Calculated properties

| crystal | symmetry | functional | result |
|---|---|---|---|
| Cu2ZrTe3 | C2/m, no. 12 | r²SCAN+rVV10 | density 6.70 g/cm³; energy above the lowest-energy combination of other phases -35 meV atom⁻¹; E_coh 4.22 eV per atom |
| ScHf3C4 | Pm-3m | DFT (r2SCAN) | density 10.44 g/cm³; energy above the lowest-energy combination of other phases 49 meV atom⁻¹; E_coh 7.61 eV per atom; DOS at EF 0.27 per eV per atom |
| NaLiSi2 | C2/c, no. 15 | DFT (r2SCAN) | density 1.68 g/cm³; energy above the lowest-energy combination of other phases 31 meV atom⁻¹; E_coh 3.11 eV per atom |
| Ni7GeO12 | C2, no. 5 | r²SCAN+U | density 5.60 g/cm³; energy above the lowest-energy combination of other phases 92 meV atom⁻¹ |
| HgTaO3 | I4122 | DFT (r2SCAN) | density 9.40 g/cm³; energy above the lowest-energy combination of other phases -38 meV atom⁻¹; E_coh 5.69 eV per atom |
| Zr2TiO3 | P-62m | r²SCAN+U | density 6.36 g/cm³ |
| Sr4Al2Ir2SbAsO6 | P4mm, no. 99 | DFT (r2SCAN) | density 7.19 g/cm³; energy above the lowest-energy combination of other phases 62 meV atom⁻¹; E_coh 5.54 eV per atom; DOS at EF 0.20 per eV per atom |
| ScRhAl2 | Cmcm, no. 63 | DFT-PBEsol | density 5.00 g/cm³; energy above the lowest-energy combination of other phases 52 meV atom⁻¹; DOS at EF 0.63 per eV per atom |
| Pr2IBrCl4 | Pm, no. 6 | r²SCAN+rVV10 | density 4.64 g/cm³; energy above the lowest-energy combination of other phases 20 meV atom⁻¹ |
| V5WSi2 | Pmn21, no. 31 | DFT (r2SCAN) | density 7.83 g/cm³; energy above the lowest-energy combination of other phases 0 meV atom⁻¹; E_coh 5.56 eV per atom; DOS at EF 1.26 per eV per atom |
| BaLaScZrO6 | P21/m, no. 11 | DFT (LDA) | density 6.27 g/cm³; energy above the lowest-energy combination of other phases 35 meV atom⁻¹ |
| K2FeO3 | Pbcn, no. 60 | r²SCAN+U | density 3.28 g/cm³; energy above the lowest-energy combination of other phases 13 meV atom⁻¹ |